Calculated properties

α-ThSi2-type LaGe2 was studied in r²SCAN, where its magnetic moment equals 0.00 μB per atom.

langasite-type Ca3Ga3TaSi2O14 was studied in r²SCAN, where its magnetic moment equals 0.00 μB per atom.

tetragonal Ba1 S3 (P-42_1m) was studied in r²SCAN, where its magnetic moment equals 0.00 μB per atom.

Within r²SCAN, orthorhombic As2 Be1 Ca1 (Fmm2) is found to have a magnetic moment of 0.00 μB per atom.

tetragonal Cd1 Te2 Zn1 (I-42d) was studied in r²SCAN+rVV10, where its magnetic moment equals 0.00 μB per atom.

Within r²SCAN+U, triclinic Fe5 Li2 O16 Si5 (P1) (remark: the magnetic order is undecided) is found to have a magnetic moment of 0.14 μB per atom.

Within r²SCAN, hexagonal Ni1 P2 Zr2 (P6_3/mmc) is found to have a magnetic moment of 0.00 μB per atom.

Pd4AgTe (P21/m) was studied in r²SCAN+rVV10, where its magnetic moment equals 0.00 μB per atom.

monoclinic Ge3 Mg2 O8 (C2/m) was studied in r²SCAN, where its magnetic moment equals 0.00 μB per atom.

Within r²SCAN+rVV10, delafossite AgScO2 (R-3m) is found to have a magnetic moment of 0.00 μB per atom.

Within HSE06, CdCrO(PO4) (C2/c) is found to have a magnetic moment of 0.00 μB per atom.

Within r²SCAN, Sc3GeS2 (Immm) is found to have a magnetic moment of 0.00 μB per atom.

Within r²SCAN, monoclinic Al5 La3 O14 Ta1 (C2) (remark: the magnetic order is undecided) is found to have a magnetic moment of 0.04 μB per atom.

Within r²SCAN+rVV10, C2H6SeSCl2 (Cm) is found to have a magnetic moment of 0.00 μB per atom.

Within r²SCAN, LaFeSi (P4/nmm) is found to have a magnetic moment of 0.00 μB per atom.

Within r²SCAN, hexagonal Ru7 W1 (P-6m2) is found to have a magnetic moment of 0.00 μB per atom.